Simulation summary

| Crystal | Space group | Case | Functional | Remark | Result |
|---|---|---|---|---|---|
| hexagonal TaMoS2Se2 | P-6m2, #187 | strained +1.5% in shear between [11-20] and [1-100] | PBE+D3(BJ) | - | density of states within about 0.2 eV of the Fermi energy 0.450 states/eV per atom; elastic strain energy 0.974 meV/atom; stress in shear 1.068 GPa |
| rhombohedral K4PBr | R-3m, #166 | - | rev-vdW-DF2 | doubtful | density of states within about 0.2 eV of the Fermi energy 0.148 states/eV per atom |
| tetragonal Al2NiRu | P4/mmm, #123 | (110) biaxial strain, ε = +1% | DFT-PBEsol | - | density of states within about 0.2 eV of the Fermi energy 0.355 states/eV per atom; Fermi-surface average of v_F 5.279 10⁵ m/s; elastic strain energy 2.898 meV/atom; mean in-plane stress (negative in compression) 3.858 GPa |
| trigonal Al2Hf4CN | P-3m1, #164 | - | DFT-r2SCAN | - | density of states within about 0.2 eV of the Fermi energy 0.344 states/eV per atom |
| ZrSeTe | P3m1 | on the lattice of PtSeTe | PBE+D3(BJ) | doubtful: the average over energy may be far from the value at the Fermi level itself, and can even change the other way | density of states within about 0.2 eV of the Fermi energy 0.330 states/eV per atom |
| BaSrZrNbO6 | P4mm | - | DFT (LDA) | - | density of states within about 0.2 eV of the Fermi energy 0.201 states/eV per atom |
| hexagonal MoVSi | P-62m, #189 | pressure: 3 GPa | DFT-PBE | - | density of states within about 0.2 eV of the Fermi energy 0.501 states/eV per atom |
| tetragonal NbTaTiC3 | I4mm, #107 | -0.5% [110] uniaxial strain | DFT-r2SCAN | - | density of states within about 0.2 eV of the Fermi energy 0.315 states/eV per atom; elastic strain energy 0.572 meV/atom; uniaxial stress σ (positive in tension) -3.169 GPa |